Computed values

At the SevenNet-0 (machine-learned potential) level, AlIn [P4/mmm, #123] (remark: doubtful: the cell and its end members may not have kept one structure) shows an energy of mixing from Al and In in the Fm-3m structure of 178.4 meV/atom.